Simulation summary

1. K1 Se8 [I-4m2]: r2SCAN (remark: doubtful: it relaxed to a cell whose proportions differ from the given one's by over 8%) DOS within ~0.2 eV of EF 0.429 states/eV per atom